DFT results

Within r2SCAN+rVV10, Pb2ZnO2Cl2 [C2/m] is found to have a mh* (harmonic average over directions) of 1.067 m0.

Within DFT-r2SCAN, ordered CuTe0.5Se1.5 [Cc] is found to have a mh* (harmonic average over directions) of 0.839 m0.